Calculations on triclinic PdV2S4 (#2) with r²SCAN yield an elastic constant (C45) of -12.7 GPa, an elastic constant (C46) of 1.5 GPa and an elastic constant (C56) of 5.3 GPa. Calculations on BaCa2Al (P4mm) with r²SCAN yield an elastic constant (C11) of 32.1 GPa, an elastic constant (C12) of 12.8 GPa, an elastic constant (C13) of 16.5 GPa, an elastic constant (C33) of 23.8 GPa, an elastic constant (C44) of 16.5 GPa and an elastic constant (C66) of 19.6 GPa. Calculations on monoclinic Sr2BiRuO6 (#14) with r²SCAN yield an elastic constant (C44) of 59.5 GPa, an elastic constant (C55) of 47.6 GPa, an elastic constant (C66) of 74.0 GPa, an elastic constant (C15) of -2.0 GPa, an elastic constant (C25) of 9.9 GPa and an elastic constant (C35) of -9.5 GPa. Calculations on triclinic BaAuF6 (#2) with r²SCAN yield an elastic constant (C45) of 2.1 GPa, an elastic constant (C46) of 3.0 GPa and an elastic constant (C56) of 8.1 GPa. With r2SCAN+rVV10, we obtain for Y6BiSb2Se3 (C2/m) an elastic constant (C11) of 169 GPa, an elastic constant (C12) of 24.4 GPa, an elastic constant (C13) of 26.8 GPa, an elastic constant (C22) of 127 GPa, an elastic constant (C23) of 66.7 GPa and an elastic constant (C33) of 126 GPa. Calculations on LaY5As6 (C2/m) with r2SCAN+rVV10 yield an elastic constant (C44) of 68.7 GPa, an elastic constant (C55) of 68.5 GPa, an elastic constant (C66) of 54.8 GPa, an elastic constant (C15) of -19.2 GPa, an elastic constant (C25) of 19.0 GPa and an elastic constant (C35) of 0.0 GPa. With r²SCAN, we obtain for monoclinic CoRh6Zn (#12) an elastic constant (C46) of 6.9 GPa. With r²SCAN, we obtain for BaMg9In3 (C2/m) an elastic constant (C11) of 71.7 GPa, an elastic constant (C12) of 22.0 GPa, an elastic constant (C13) of 21.3 GPa, an elastic constant (C22) of 75.6 GPa, an elastic constant (C23) of 21.0 GPa and an elastic constant (C33) of 77.1 GPa.